{"formula": "trigonal GaBBi₂", "sg": "P3m1, trigonal", "case": "+1.6% (0001) biaxial strain, out-of-plane dimension fixed", "xc": "r2SCAN+rVV10", "density of states N(E) averaged over approximately EF ± 0.2 eV [states/eV per atom]": 0.196}
{"formula": "TaNbC2", "sg": "Pmmn", "xc": "r2SCAN+rVV10", "remark": "doubtful", "density of states N(E) averaged over approximately EF ± 0.2 eV [states/eV per atom]": 0.316}
{"formula": "Cd2Al", "sg": "I4/mmm", "xc": "PBE", "remark": "doubtful", "density of states N(E) averaged over approximately EF ± 0.2 eV [states/eV per atom]": 0.359}
{"formula": "ordered ReS₀.₅Se₁.₅", "case": "2D form, fixed W₂SSe₃ cell", "xc": "PBEsol", "density of states N(E) averaged over approximately EF ± 0.2 eV [states/eV per atom]": 0.347}